First-principles data

- β-Ga2O3 in C2/m, Al on Ga's site next to Mg on Ga's site, charge -1, on the Ga site with 6 O at 1.94 to 2.08 Å, atom: Al with 6 O at 1.83 to 2.04 Å, part of the defect: r2SCAN meta-GGA ground-state Bader charge of Al 2.53 e
- Mo3Si in Pm-3n, Al migration by the vacancy mechanism, on Mo's site, paired with a vacancy of Mo: r2SCAN meta-GGA net Bader charge of the Al atom in the transition state 1.81 e, magnetic moment of Al at the transition state 0 μB, relaxation volume ΔV_rel at the transition state -3.6 Å^3, shortest Al-Mo interatomic distance at the saddle point 2.46 Å, shortest Al-Si interatomic distance at the saddle point 2.54 Å